DFT results

According to r2SCAN, Au₄Sc₂Zn₂Zr [Amm2, orthorhombic] has a permittivity at 633 nm (ε1) of -2.3 and a permittivity at 633 nm (ε2) of 24.
At the r2SCAN level, Au₅BiZn₄ [P4/mmm, tetragonal] shows a permittivity at 633 nm (ε1) of -22 and a permittivity at 633 nm (ε2) of 24.
According to r2SCAN, Ca₆SbSi₂ [Immm, orthorhombic] has a permittivity at 633 nm (ε1) of 6.1 and a permittivity at 633 nm (ε2) of 11.
According to r2SCAN, CuNi₄Pd₅ [P4/mmm, tetragonal] has a permittivity at 633 nm (ε1) of -15 and a permittivity at 633 nm (ε2) of 18.
According to r2SCAN, AuBiMg₄ [P4/mmm, tetragonal] has a permittivity at 633 nm (ε1) of 3.7 and a permittivity at 633 nm (ε2) of 8.9.
At the r2SCAN level, GaMgNiSc [F-43m, cubic] shows a permittivity at 633 nm (ε1) of -1.3 and a permittivity at 633 nm (ε2) of 8.5.
According to r2SCAN, Hf₅MgZn₆ [Immm, orthorhombic] has a permittivity at 633 nm (ε1) of 3.8 and a permittivity at 633 nm (ε2) of 23.
At the r2SCAN level, La₂Si₂Sn [Cmmm, orthorhombic] shows a permittivity at 633 nm (ε1) of -2.1 and a permittivity at 633 nm (ε2) of 26.